Simulation summary

| crystal | space group | system | method | remark | result | expt. |
|---|---|---|---|---|---|---|
| W2MoS3Se3 | No. 8 | - | PET-OMat-S+D3(BJ) (machine-learned potential) | - | bulk modulus 57 GPa | - |
| Hg5S2Se2Te | No. 44 | - | DFT (PBEsol) | - | calculated band gap 0.00 eV | - |
| Ag3Al4(100) surface | No. 12 | d_slab = 17.2 Å | EAM (force field) | - | surface energy 1.06 J/m2 | - |
| wurtzite zinc telluride(11-20) surface | No. 186 | d_slab = 4.4 Å | WC | - | ionization energy 5.68 eV | ZnTe (phase not stated): ionisation energy 5.76 eV (photothreshold) |
| ordered Ga0.5Al0.5As(11-20) surface | No. 156 | d_slab = 8.0 Å | DFT (PBEsol) | - | electron affinity 3.85 eV | - |
| RuNiAl2(110) surface | No. 123 | d_slab = 8.4 Å | DFT (PBE) | - | density of states within about 0.2 eV of the Fermi level 0.543 states/eV per atom | - |
| CdSnAsP | No. 24 | - | DFT (r2SCAN) | - | formation energy -0.18 eV/atom | - |
| ordered Sn0.5Ge0.5O2(010) surface | No. 14 | d_slab = 7.0 Å | HSE06@PBE | - | calculated smallest direct gap 3.236 eV | - |
| Fe5PtNi4 | No. 47 | - | EAM (force field) | - | bulk modulus 149 GPa | - |
| ordered AlP0.6As0.4(11-20) surface | No. 160 | d_slab = 3.9 Å | HSEsol | - | calculated band gap 2.79 eV | - |
| alpha-quartz germanium dioxide | No. 152 | neutral missing O atom (v_{O}), calculated in a cell of 27 atoms | DFT (PBEsol) | - | mean outward shift of the defect site's first shell of neighbours -0.278 Å; largest shift of a host atom 0.364 Å | - |
| SnGe | Iba2 | - | rSCAN | doubtful: it includes the strain energy of another functional's geometry | energy of mixing from Sn and Ge in the Ia-3 structure 26.90 meV/atom | - |
| InGaAl2N4(100) surface | No. 82 | d_slab = 9.0 Å | DFT (r2SCAN) | - | surface energy 2.85 J/m2 | - |
| ilmenite-type cadmium metastannate | - | neutral missing Sn atom (v_{Sn}), calculated in a cell of 40 atoms | DFT-LDA | - | net spin moment of the cell 4 μB; largest spin moment on one atom 0.411 μB | - |
| Al8AsP3Sb4 | No. 119 | - | DFT (PBEsol) | - | Vickers hardness (empirical estimate) 5.292 GPa; longitudinal speed of sound in a polycrystal 5.571 km/s; transverse speed of sound in a polycrystal 3.108 km/s; elastic Debye temperature 352.8 K | - |
| PtNiSi | P3m1 | (11-20) surface, 7.8 Å film | r²SCAN+rVV10 | - | work function 5.05 eV | - |